Compound; Symmetry; Functional; Lightness (L*); CIELAB red-green coordinate a*; CIELAB yellow-blue coordinate b*; CIELAB chroma
CoAl2; I4/mmm, no. 139; r²SCAN; 78; -1; 1; 1
YHfPd6; P4/mmm; r²SCAN; 81; -1; -4; 4
HfNiAl2; P4/mmm, no. 123; r²SCAN; 77; 0.00; 5; 5
Hf3NbZn2; P4/mmm; r²SCAN; 76; 1; -1; 1
Na3Sr7Pt2; Cmmm, no. 65; r²SCAN; 85; -1; 15; 15
Ca4ZnTa3N8; R-3m; r²SCAN; 57; -4; -8; 9
Ca4InBi; P4/mmm; r²SCAN; 68; -3; 2; 4
YRhBi; F-43m, no. 216; r²SCAN; 66; 0.00; -5; 5
NiCu3; Pnma, no. 62; r²SCAN; 85; 0.00; 4; 4
Pd7Pt2; P-31m, no. 162; r²SCAN; 88; 1; 3; 3
ScRuRhAl; Pmmm, no. 47; r²SCAN; 72; -1; 1; 1
Pt; P63/mmc, no. 194; r²SCAN; 90; 1; 5; 5